Simulation summary

When 2H-CdI2 (P-3m1) is calculated with r2SCAN+rVV10, the density is 5.65 g/cm³, the energy above competing phases is -80 meV/atom and the cohesive energy is 2.12 eV/atom. In the lab, it shows a density of 5.67 g/cm³ (α (C6)) and a cohesive energy of 126 kcal/mol (CdI2 type).
We ran GGA-PBEsol on LaPtSn (P-62m) and found that its logarithmic mean energy of the phonons that couple is 9.9 meV and its product of λ and the phonons' mean square energy is 22 meV².
When Cs2HgCdCl6 (Fm-3m) is calculated with r2SCAN+rVV10, averaged at 300 K, the mean hole mass is 0.67 mₑ.
When Ra3Hg2 (P4/mbm) is calculated with r²SCAN, the volume is 45.8 Å³ per atom.